Simulation summary

A complex of a N dopant on an O site and a Cu dopant on a Zn site in wurtzite ZnO (charge +2, spin 1, about Cs symmetry, nucleus: Zn with 3 O at 1.95 Å and 1 N at 2.13 Å, 2.13 Å from the atom with the most spin) was studied in DD-PBE0 on HSE06 geometries (remark: the isotropic part lacks core polarization), where its isotropic ⁶⁷Zn hyperfine coupling a equals 4.75 MHz and its axial ⁶⁷Zn hyperfine coupling b (A∥ = a + 2b) equals 1.19 MHz.